perovskite ScVO3 by r²SCAN → volume 10 Å³/atom